Formula	Space group	Case	Theory	a-axis lattice constant [Å]	c-axis length [Å]	Mean distance between the dopant and its 6 nearest neighbours [Å]	Change in average atomic volume [%]
C1 N1 Zr2	P4/mmm	boron replacing nitrogen (B_N), 1 in 8	DFT-PBEsol	3.275	4.627	2.335	1.241